First-principles data

- RhZr$_8$ (space group I4/mmm): DFT-HSE06 calculated band gap 0.00 eV
- La$_4$Si$_2$O (space group I4/mmm): DFT-r2SCAN calculated band gap 0.00 eV